Relaxed structures from a DFT study of these cases, among others:
- the reaction 1/2 Cl2(g) → Cl(surface) on initially bare Ta(110), after adsorbing 1.1 Cl per nm²
- the reaction Cl(g) → Cl(surface) on initially bare Ta(110), after adsorbing 1.1 Cl per nm²
- the reaction HCl(g) → Cl(surface) + 1/2 H2(g) on initially bare Ta(110), after adsorbing 1.1 Cl per nm²
- the removal of one surface atom as Ta(g) on initially bare Ta(110), after adsorbing 1.1 Cl per nm²
- the removal of one surface atom as Ta(g) on bare Ta(110)
- the reaction 1/2 Cl2(g) → Cl(surface) on initially bare Ta(110), after adsorbing 3.3 Cl per nm²
- the reaction Cl(g) → Cl(surface) on initially bare Ta(110), after adsorbing 3.3 Cl per nm²
- the reaction HCl(g) → Cl(surface) + 1/2 H2(g) on initially bare Ta(110), after adsorbing 3.3 Cl per nm²

They can include metastable forms and reference structures, such as a clean host or a free molecule. Learned potentials proposed many of the starting structures, and made any amorphous part.

The starting surface (Ta60), relaxed in r2SCAN+rVV10 with the first 24 atoms held:
60
Lattice="10.9239 0 0 -3.9723 8.4266 0 0 0 29" pbc="T T F"
Ta 1.49 0.702 2
Ta 6.952 0.702 2
Ta -0.993 2.107 2
Ta 4.469 2.107 2
Ta 1.986 3.511 2
Ta 7.448 3.511 2
Ta -0.497 4.915 2
Ta 4.965 4.915 2
Ta -2.979 6.32 2
Ta 2.483 6.32 2
Ta 0 7.724 2
Ta 5.462 7.724 2
Ta 0 0 4.329
Ta 5.462 0 4.329
Ta 2.979 1.404 4.329
Ta 8.441 1.404 4.329
Ta 0.497 2.809 4.329
Ta 5.958 2.809 4.329
Ta -1.986 4.213 4.329
Ta 3.476 4.213 4.329
Ta 0.993 5.618 4.329
Ta 6.455 5.618 4.329
Ta -1.49 7.022 4.329
Ta 3.972 7.022 4.329
Ta 1.49 0.702 6.641
Ta 6.952 0.702 6.641
Ta -0.993 2.107 6.641
Ta 4.469 2.107 6.641
Ta 1.986 3.511 6.641
Ta 7.448 3.511 6.641
Ta -0.497 4.915 6.641
Ta 4.966 4.916 6.641
Ta -2.979 6.32 6.641
Ta 2.483 6.32 6.641
Ta 0 7.724 6.641
Ta 5.462 7.724 6.641
Ta 0 0 8.972
Ta 5.462 0 8.972
Ta 2.979 1.405 8.972
Ta 8.441 1.404 8.972
Ta 0.497 2.809 8.972
Ta 5.958 2.809 8.972
Ta -1.986 4.213 8.972
Ta 3.476 4.213 8.972
Ta 0.993 5.618 8.972
Ta 6.456 5.617 8.972
Ta -1.49 7.023 8.973
Ta 3.973 7.022 8.972
Ta 1.488 0.704 11.2
Ta 6.952 0.701 11.202
Ta -0.993 2.106 11.201
Ta 4.468 2.108 11.2
Ta 1.986 3.511 11.201
Ta 7.448 3.512 11.2
Ta -0.498 4.918 11.2
Ta 4.966 4.914 11.201
Ta -2.979 6.32 11.201
Ta 2.482 6.321 11.2
Ta 0.001 7.725 11.201
Ta 5.462 7.725 11.2

The surface at one coverage (ClTa60), relaxed in r2SCAN+rVV10 with the first 24 atoms held:
61
Lattice="10.9239 0 0 -3.9723 8.4266 0 0 0 29" pbc="T T F"
Ta 1.49 0.702 2
Ta 6.952 0.702 2
Ta -0.993 2.107 2
Ta 4.469 2.107 2
Ta 1.986 3.511 2
Ta 7.448 3.511 2
Ta -0.497 4.915 2
Ta 4.965 4.915 2
Ta -2.979 6.32 2
Ta 2.483 6.32 2
Ta 0 7.724 2
Ta 5.462 7.724 2
Ta 0 0 4.329
Ta 5.462 0 4.329
Ta 2.979 1.404 4.329
Ta 8.441 1.404 4.329
Ta 0.497 2.809 4.329
Ta 5.958 2.809 4.329
Ta -1.986 4.213 4.329
Ta 3.476 4.213 4.329
Ta 0.993 5.618 4.329
Ta 6.455 5.618 4.329
Ta -1.49 7.022 4.329
Ta 3.972 7.022 4.329
Ta 1.496 0.705 6.636
Ta 6.941 0.695 6.642
Ta -0.983 2.113 6.645
Ta 4.463 2.103 6.636
Ta 1.986 3.512 6.646
Ta 7.447 3.511 6.638
Ta -0.488 4.919 6.645
Ta 4.954 4.913 6.645
Ta -2.967 6.323 6.642
Ta 2.474 6.317 6.646
Ta 5.463 7.725 6.637
Ta 0 7.724 6.65
Ta 8.927 4.207 8.94
Ta 3.984 7.026 8.94
Ta 0.002 0.002 8.976
Ta 5.454 0.002 8.978
Ta 2.977 1.408 8.982
Ta 8.44 1.404 8.95
Ta 0.503 2.813 8.98
Ta 5.956 2.808 8.976
Ta 3.469 4.21 8.98
Ta 0.992 5.621 9.024
Ta 6.456 5.618 8.95
Ta -1.487 7.031 8.977
Ta 1.489 0.712 11.217
Ta 6.951 0.72 11.177
Ta 4.463 2.11 11.217
Ta 9.923 2.102 11.19
Ta 2.002 3.482 11.21
Ta 7.474 3.516 11.193
Ta -0.585 4.872 11.244
Ta 4.975 4.915 11.188
Ta 7.932 6.336 11.176
Ta 2.573 6.36 11.244
Ta 5.442 7.708 11.193
Ta -0.024 7.771 11.233
Cl 0.854 5.913 13.043

The surface at one coverage (Cl3Ta60), relaxed in r2SCAN+rVV10 with the first 24 atoms held:
63
Lattice="10.9239 0 0 -3.9723 8.4266 0 0 0 29" pbc="T T F"
Ta 1.49 0.702 2
Ta 6.952 0.702 2
Ta -0.993 2.107 2
Ta 4.469 2.107 2
Ta 1.986 3.511 2
Ta 7.448 3.511 2
Ta -0.497 4.915 2
Ta 4.965 4.915 2
Ta -2.979 6.32 2
Ta 2.483 6.32 2
Ta 0 7.724 2
Ta 5.462 7.724 2
Ta 0 0 4.329
Ta 5.462 0 4.329
Ta 2.979 1.404 4.329
Ta 8.441 1.404 4.329
Ta 0.497 2.809 4.329
Ta 5.958 2.809 4.329
Ta -1.986 4.213 4.329
Ta 3.476 4.213 4.329
Ta 0.993 5.618 4.329
Ta 6.455 5.618 4.329
Ta -1.49 7.022 4.329
Ta 3.972 7.022 4.329
Ta 6.958 0.705 6.637
Ta 9.925 2.105 6.637
Ta 1.992 3.514 6.637
Ta 4.959 4.913 6.637
Ta -2.973 6.323 6.637
Ta -0.006 7.722 6.637
Ta 1.487 0.708 6.656
Ta 4.471 2.102 6.652
Ta 7.445 3.517 6.656
Ta -0.494 4.911 6.652
Ta 2.48 6.326 6.656
Ta 5.464 7.72 6.652
Ta 5.461 0.003 8.926
Ta 0.495 2.812 8.926
Ta 6.454 5.621 8.926
Ta 0 0.003 8.969
Ta 2.977 1.407 8.969
Ta 8.44 1.408 9.018
Ta 5.958 2.812 8.969
Ta -1.988 4.216 8.969
Ta 3.474 4.217 9.018
Ta 0.993 5.621 8.969
Ta -1.491 7.026 9.018
Ta 3.97 7.025 8.969
Ta 1.474 0.733 11.214
Ta 4.476 2.097 11.164
Ta 7.433 3.542 11.214
Ta -0.49 4.906 11.164
Ta 2.467 6.351 11.214
Ta 5.469 7.715 11.164
Ta 6.85 0.656 11.263
Ta -0.893 2.158 11.265
Ta 1.884 3.465 11.263
Ta 5.066 4.967 11.265
Ta 7.843 6.274 11.263
Ta 0.1 7.776 11.265
Cl 8.311 1.681 13.05
Cl 3.346 4.49 13.05
Cl -1.62 7.299 13.05

A gas (Cl3Ta, net moment 2 μB), relaxed in r2SCAN+rVV10:
4
Cl3Ta
Ta -0.06 0.09 -0.005
Cl 2.199 -0.182 0.054
Cl -1.133 2.07 -0.095
Cl -1.007 -1.978 0.046

The surface at one coverage (Cl4Ta60), relaxed in r2SCAN+rVV10 with the first 24 atoms held:
64
Lattice="10.9239 0 0 -3.9723 8.4266 0 0 0 29" pbc="T T F"
Ta 1.49 0.702 2
Ta 6.952 0.702 2
Ta -0.993 2.107 2
Ta 4.469 2.107 2
Ta 1.986 3.511 2
Ta 7.448 3.511 2
Ta -0.497 4.915 2
Ta 4.965 4.915 2
Ta -2.979 6.32 2
Ta 2.483 6.32 2
Ta 0 7.724 2
Ta 5.462 7.724 2
Ta 0 0 4.329
Ta 5.462 0 4.329
Ta 2.979 1.404 4.329
Ta 8.441 1.404 4.329
Ta 0.497 2.809 4.329
Ta 5.958 2.809 4.329
Ta -1.986 4.213 4.329
Ta 3.476 4.213 4.329
Ta 0.993 5.618 4.329
Ta 6.455 5.618 4.329
Ta -1.49 7.022 4.329
Ta 3.972 7.022 4.329
Ta 1.476 0.693 6.649
Ta 4.483 2.114 6.648
Ta 1.991 3.506 6.65
Ta 7.442 3.505 6.64
Ta -0.503 4.915 6.633
Ta 2.488 6.322 6.632
Ta 5.468 7.731 6.641
Ta 6.956 0.697 6.653
Ta 9.927 2.112 6.652
Ta 4.971 4.927 6.654
Ta 7.94 6.309 6.653
Ta -0.006 7.729 6.653
Ta 2.98 1.408 8.936
Ta 0.52 2.817 8.934
Ta 8.924 4.2 8.94
Ta 3.984 7.033 8.941
Ta 1.465 8.421 8.929
Ta 10.921 0.001 9.039
Ta 8.442 1.403 8.995
Ta 5.962 2.808 9.036
Ta 3.477 4.217 8.973
Ta 0.992 5.62 8.98
Ta 6.455 5.617 8.957
Ta -1.492 7.022 8.976
Ta 6.866 0.618 11.182
Ta -0.906 2.193 11.194
Ta 1.979 3.489 11.176
Ta -0.59 4.883 11.232
Ta 4.972 4.97 11.202
Ta 7.931 6.26 11.191
Ta 2.573 6.356 11.237
Ta 0.014 7.759 11.203
Ta 1.583 0.736 11.283
Ta 4.379 2.078 11.288
Ta 7.506 3.533 11.31
Ta 5.405 7.692 11.308
Cl 8.44 1.402 13.014
Cl 0.87 5.86 13.028
Cl 5.643 3.36 13.098
Cl -3.644 7.873 13.092

The surface at one coverage (Cl6Ta60), relaxed in r2SCAN+rVV10 with the first 24 atoms held:
66
Lattice="10.9239 0 0 -3.9723 8.4266 0 0 0 29" pbc="T T F"
Ta 1.49 0.702 2
Ta 6.952 0.702 2
Ta -0.993 2.107 2
Ta 4.469 2.107 2
Ta 1.986 3.511 2
Ta 7.448 3.511 2
Ta -0.497 4.915 2
Ta 4.965 4.915 2
Ta -2.979 6.32 2
Ta 2.483 6.32 2
Ta 0 7.724 2
Ta 5.462 7.724 2
Ta 0 0 4.329
Ta 5.462 0 4.329
Ta 2.979 1.404 4.329
Ta 8.441 1.404 4.329
Ta 0.497 2.809 4.329
Ta 5.958 2.809 4.329
Ta -1.986 4.213 4.329
Ta 3.476 4.213 4.329
Ta 0.993 5.618 4.329
Ta 6.455 5.618 4.329
Ta -1.49 7.022 4.329
Ta 3.972 7.022 4.329
Ta 9.922 2.096 6.644
Ta 1.988 3.51 6.642
Ta 7.441 3.506 6.64
Ta -0.498 4.92 6.631
Ta 4.974 4.915 6.647
Ta 2.49 6.323 6.63
Ta 5.455 7.72 6.645
Ta 1.498 0.697 6.652
Ta 6.947 0.701 6.669
Ta 4.472 2.106 6.65
Ta 7.941 6.321 6.667
Ta 0.008 7.724 6.661
Ta 0.486 2.796 8.915
Ta 1.001 5.619 8.949
Ta 6.486 5.626 8.925
Ta 0 0.004 8.98
Ta 2.989 1.402 9.004
Ta 8.429 1.39 8.969
Ta 5.95 2.805 8.993
Ta -1.981 4.208 8.987
Ta 3.481 4.206 8.972
Ta -1.484 7.018 8.966
Ta 3.966 7.01 9.011
Ta 1.491 8.415 8.956
Ta -0.979 2.116 11.077
Ta 5.058 4.955 11.108
Ta 1.891 3.507 11.176
Ta 0.058 7.657 11.18
Ta 1.484 0.716 11.328
Ta 6.932 0.668 11.273
Ta 7.41 3.504 11.348
Ta -0.458 4.944 11.257
Ta 2.442 6.3 11.312
Ta 7.916 6.285 11.27
Ta 4.471 2.117 11.376
Ta 5.477 7.748 11.357
Cl 3.541 4.133 13.004
Cl -2.126 4.688 13.141
Cl 3.296 0.669 13.151
Cl 6.307 2.198 13.218
Cl 3.703 7.538 13.18
Cl 7.215 7.841 13.197

The surface at one coverage (Cl9Ta60), relaxed in r2SCAN+rVV10 with the first 24 atoms held:
69
Lattice="10.9239 0 0 -3.9723 8.4266 0 0 0 29" pbc="T T F"
Ta 1.49 0.702 2
Ta 6.952 0.702 2
Ta -0.993 2.107 2
Ta 4.469 2.107 2
Ta 1.986 3.511 2
Ta 7.448 3.511 2
Ta -0.497 4.915 2
Ta 4.965 4.915 2
Ta -2.979 6.32 2
Ta 2.483 6.32 2
Ta 0 7.724 2
Ta 5.462 7.724 2
Ta 0 0 4.329
Ta 5.462 0 4.329
Ta 2.979 1.404 4.329
Ta 8.441 1.404 4.329
Ta 0.497 2.809 4.329
Ta 5.958 2.809 4.329
Ta -1.986 4.213 4.329
Ta 3.476 4.213 4.329
Ta 0.993 5.618 4.329
Ta 6.455 5.618 4.329
Ta -1.49 7.022 4.329
Ta 3.972 7.022 4.329
Ta 6.957 0.706 6.644
Ta 1.979 3.525 6.649
Ta 7.938 6.318 6.644
Ta -0.001 7.725 6.639
Ta 1.483 0.706 6.663
Ta -0.992 2.118 6.652
Ta 4.47 2.113 6.663
Ta 7.45 3.519 6.661
Ta -0.5 4.92 6.654
Ta 4.955 4.922 6.652
Ta 2.481 6.325 6.654
Ta 5.455 7.728 6.662
Ta 2.979 1.404 8.942
Ta 8.927 4.233 8.942
Ta 0.982 5.639 8.949
Ta 3.963 7.043 8.942
Ta 5.467 0.022 8.957
Ta 8.462 1.43 8.969
Ta 0.504 2.819 8.975
Ta 5.969 2.822 8.971
Ta 3.462 4.213 8.975
Ta 6.422 5.618 8.97
Ta -1.51 7.032 8.958
Ta 6.934 8.426 8.972
Ta 1.521 0.673 11.196
Ta 4.472 2.064 11.195
Ta -0.556 4.981 11.216
Ta 2.468 6.407 11.215
Ta 7.038 0.679 11.297
Ta -0.946 2.157 11.344
Ta 7.446 3.511 11.28
Ta 4.896 4.911 11.345
Ta 7.906 6.239 11.299
Ta 0.01 7.702 11.303
Ta 5.461 7.726 11.28
Ta 1.974 3.534 11.378
Cl -0.073 0.545 13.103
Cl 2.832 1.722 13.104
Cl 5.588 3.215 13.102
Cl 8.226 2.002 13.169
Cl 0.152 3.635 13.182
Cl 3.057 5.005 13.181
Cl 6.128 6.167 13.171
Cl -1.331 6.585 13.166
Cl 1.725 8.026 13.166

The surface at one coverage (Cl12Ta60), relaxed in r2SCAN+rVV10 with the first 24 atoms held:
72
Lattice="10.9239 0 0 -3.9723 8.4266 0 0 0 29" pbc="T T F"
Ta 1.49 0.702 2
Ta 6.952 0.702 2
Ta -0.993 2.107 2
Ta 4.469 2.107 2
Ta 1.986 3.511 2
Ta 7.448 3.511 2
Ta -0.497 4.915 2
Ta 4.965 4.915 2
Ta -2.979 6.32 2
Ta 2.483 6.32 2
Ta 0 7.724 2
Ta 5.462 7.724 2
Ta 0 0 4.329
Ta 5.462 0 4.329
Ta 2.979 1.404 4.329
Ta 8.441 1.404 4.329
Ta 0.497 2.809 4.329
Ta 5.958 2.809 4.329
Ta -1.986 4.213 4.329
Ta 3.476 4.213 4.329
Ta 0.993 5.618 4.329
Ta 6.455 5.618 4.329
Ta -1.49 7.022 4.329
Ta 3.972 7.022 4.329
Ta 1.481 0.717 6.655
Ta 6.943 0.717 6.655
Ta 4.461 2.122 6.655
Ta 9.923 2.122 6.655
Ta 1.978 3.526 6.655
Ta 7.44 3.526 6.655
Ta -0.505 4.931 6.655
Ta 4.957 4.931 6.655
Ta -2.987 6.335 6.655
Ta 2.474 6.335 6.655
Ta -0.008 7.74 6.655
Ta 5.454 7.74 6.655
Ta 5.451 0.019 8.952
Ta 10.913 0.019 8.952
Ta 2.969 1.423 8.952
Ta 8.431 1.423 8.952
Ta 0.486 2.828 8.952
Ta 5.948 2.828 8.952
Ta 3.465 4.232 8.952
Ta 8.927 4.232 8.952
Ta 0.983 5.637 8.952
Ta 6.444 5.637 8.952
Ta -1.5 7.041 8.952
Ta 3.962 7.041 8.952
Ta 1.494 0.688 11.302
Ta 6.956 0.689 11.302
Ta 4.473 2.093 11.302
Ta 9.935 2.093 11.301
Ta 1.99 3.497 11.302
Ta 7.452 3.497 11.302
Ta -0.492 4.902 11.302
Ta 4.969 4.902 11.302
Ta 2.487 6.306 11.301
Ta 7.949 6.306 11.302
Ta 0.004 7.711 11.301
Ta 5.466 7.711 11.302
Cl 5.187 0.58 13.115
Cl 10.649 0.581 13.115
Cl 2.705 1.985 13.115
Cl 8.167 1.984 13.115
Cl 0.222 3.389 13.115
Cl 5.684 3.389 13.115
Cl -2.261 4.794 13.115
Cl 3.201 4.794 13.115
Cl 0.718 6.199 13.115
Cl 6.181 6.198 13.115
Cl -1.764 7.602 13.115
Cl 3.697 7.603 13.115

The surface at one coverage (Cl18Ta60), relaxed in r2SCAN+rVV10 with the first 24 atoms held:
78
Lattice="10.9239 0 0 -3.9723 8.4266 0 0 0 29" pbc="T T F"
Ta 1.49 0.702 2
Ta 6.952 0.702 2
Ta -0.993 2.107 2
Ta 4.469 2.107 2
Ta 1.986 3.511 2
Ta 7.448 3.511 2
Ta -0.497 4.915 2
Ta 4.965 4.915 2
Ta -2.979 6.32 2
Ta 2.483 6.32 2
Ta 0 7.724 2
Ta 5.462 7.724 2
Ta 0 0 4.329
Ta 5.462 0 4.329
Ta 2.979 1.404 4.329
Ta 8.441 1.404 4.329
Ta 0.497 2.809 4.329
Ta 5.958 2.809 4.329
Ta -1.986 4.213 4.329
Ta 3.476 4.213 4.329
Ta 0.993 5.618 4.329
Ta 6.455 5.618 4.329
Ta -1.49 7.022 4.329
Ta 3.972 7.022 4.329
Ta 4.465 2.098 6.625
Ta 9.927 2.098 6.625
Ta 1.988 3.513 6.647
Ta 7.45 3.513 6.647
Ta -0.5 4.92 6.63
Ta 4.962 4.92 6.63
Ta 0.003 7.74 6.642
Ta 5.465 7.74 6.642
Ta 1.491 0.706 6.671
Ta 6.953 0.706 6.671
Ta 2.465 6.329 6.66
Ta 7.927 6.329 6.66
Ta 0.514 2.871 8.923
Ta 5.976 2.871 8.923
Ta -1.976 4.215 8.942
Ta 3.486 4.215 8.942
Ta -1.501 6.979 8.947
Ta 3.961 6.979 8.947
Ta 2.99 1.398 8.966
Ta 8.452 1.398 8.966
Ta 0.981 5.637 9.013
Ta 6.443 5.637 9.014
Ta 1.431 8.41 9.011
Ta 6.893 8.41 9.012
Cl 1.301 1.119 10.825
Cl 6.763 1.119 10.825
Ta -0.951 2.233 11.178
Ta 4.511 2.233 11.178
Ta -0.151 7.587 11.247
Ta 5.311 7.587 11.247
Ta 2.115 3.647 11.293
Ta 7.576 3.647 11.292
Ta -0.57 4.899 11.341
Ta 4.892 4.9 11.341
Ta -2.99 6.353 11.299
Ta 2.472 6.353 11.299
Cl 3.641 0.902 13.005
Cl 9.102 0.902 13.005
Cl 0.457 3.147 13.096
Cl 5.92 3.147 13.096
Cl -0.234 6.122 13.549
Cl 5.229 6.123 13.549
Cl -2.961 7.532 13.622
Cl 2.501 7.53 13.622
Cl 2.663 4.466 14.83
Cl 8.124 4.468 14.83
Ta -1.744 6.397 15.582
Ta 3.718 6.396 15.583
Cl -0.568 8.345 15.945
Cl 4.891 8.346 15.946
Cl -0.387 5.089 16.847
Cl 5.078 5.089 16.845
Cl -3.276 6.973 17.133
Cl 2.186 6.968 17.135

The surface at one coverage (Cl18Ta60, net moment 1.5 μB), relaxed in r2SCAN+rVV10 with the first 24 atoms held:
78
Lattice="10.9239 0 0 -3.9723 8.4266 0 0 0 29" pbc="T T F"
Ta 1.49 0.702 2
Ta 6.952 0.702 2
Ta -0.993 2.107 2
Ta 4.469 2.107 2
Ta 1.986 3.511 2
Ta 7.448 3.511 2
Ta -0.497 4.915 2
Ta 4.965 4.915 2
Ta -2.979 6.32 2
Ta 2.483 6.32 2
Ta 0 7.724 2
Ta 5.462 7.724 2
Ta 0 0 4.329
Ta 5.462 0 4.329
Ta 2.979 1.404 4.329
Ta 8.441 1.404 4.329
Ta 0.497 2.809 4.329
Ta 5.958 2.809 4.329
Ta -1.986 4.213 4.329
Ta 3.476 4.213 4.329
Ta 0.993 5.618 4.329
Ta 6.455 5.618 4.329
Ta -1.49 7.022 4.329
Ta 3.972 7.022 4.329
Ta -0.988 2.12 6.647
Ta 4.474 2.12 6.647
Ta -0.504 4.913 6.619
Ta 4.958 4.913 6.619
Ta 2.478 6.316 6.634
Ta 7.94 6.316 6.634
Ta 0.006 7.726 6.635
Ta 5.468 7.726 6.635
Ta 1.497 0.712 6.666
Ta 6.959 0.712 6.666
Ta 1.98 3.503 6.676
Ta 7.442 3.503 6.676
Ta 0.969 5.69 8.894
Ta 6.431 5.69 8.894
Ta 0.03 0.024 8.959
Ta 5.492 0.024 8.959
Ta 3.001 1.353 8.971
Ta 8.463 1.353 8.971
Ta 0.463 2.791 9.017
Ta 5.925 2.791 9.017
Ta -1.966 4.212 8.975
Ta 3.496 4.212 8.975
Ta -1.507 7.023 8.953
Ta 3.955 7.023 8.954
Cl 1.756 4.041 10.772
Cl 7.219 4.041 10.772
Ta -0.516 5.068 11.12
Ta 4.947 5.068 11.119
Ta 0.081 7.711 11.233
Ta 5.543 7.711 11.233
Ta 1.494 0.652 11.322
Ta 6.955 0.652 11.322
Ta 4.357 1.997 11.294
Ta 9.82 1.997 11.294
Ta 2.481 6.308 11.421
Ta 7.943 6.308 11.421
Cl 5.17 0.501 13.142
Cl 10.632 0.502 13.142
Cl -1.471 7.418 13.104
Cl 3.991 7.418 13.104
Cl 2.381 2.221 13.174
Cl 7.842 2.221 13.174
Cl -0.483 3.738 13.212
Cl 4.978 3.739 13.212
Cl 1.965 5.38 13.835
Cl 7.426 5.38 13.835
Ta 3.263 3.77 15.155
Ta 8.724 3.768 15.154
Cl 4.265 1.859 15.926
Cl 9.73 1.859 15.927
Cl -1.066 5.476 16.103
Cl 4.398 5.478 16.102
Cl 1.612 3.6 16.712
Cl 7.073 3.596 16.71
